{"formula": "AuLaBaSi3", "sg": "#38", "case": "As_{Si} center (site 1 of 6), 1 of 12 replaced", "xc": "DFT (LDA)", "density of states N(E) averaged over approximately E_F ± 0.4 eV [states/eV per atom]": 0.497}
{"formula": "CoTiSi", "sg": "#189", "case": "Ge_{Si} center (next to 3 Co and 6 Ti), 11.1% Ge substitution", "xc": "DFT-PBE", "density of states N(E) averaged over approximately E_F ± 0.4 eV [states/eV per atom]": 0.756, "spin polarization P close to the Fermi level [%]": 0.38, "total magnetic moment per cell [μ_B]": 0.184, "largest atomic spin magnetic moment [μ_B]": 0.022}
{"formula": "ordered K0.5Li0.5Ti2O4", "sg": "#216", "case": "V_{O}^{×} center (3-fold site), calculated in a cell of 28 atoms", "xc": "DFT-PBE", "density of states N(E) averaged over approximately E_F ± 0.4 eV [states/eV per atom]": 0.514}
{"formula": "Li", "sg": "P-3m1", "case": "Sc substituting for Li, 1 in 72", "xc": "DFT (r2SCAN)", "density of states N(E) averaged over approximately E_F ± 0.4 eV [states/eV per atom]": 0.460}
{"formula": "NbTaCN", "sg": "#156", "xc": "DFT-PBE", "density of states N(E) averaged over approximately E_F ± 0.4 eV [states/eV per atom]": 0.490}
{"formula": "PtTe", "sg": "R-3m", "case": "under +1% of biaxial strain in the (0001) plane", "xc": "MS2", "density of states N(E) averaged over approximately E_F ± 0.4 eV [states/eV per atom]": 0.437}
{"formula": "CrMoC2", "sg": "#194", "case": "Mo_{Cr}^{×} center, calculated in a cell of 32 atoms", "xc": "r2SCAN+rVV10", "density of states N(E) averaged over approximately E_F ± 0.4 eV [states/eV per atom]": 0.353}
{"formula": "Si7C", "sg": "P-43m", "case": "neutral Si-on-C antisite, 32-atom cell", "xc": "GFN1-xTB (tight binding)", "density of states N(E) averaged over approximately E_F ± 0.4 eV [states/eV per atom]": 0.157}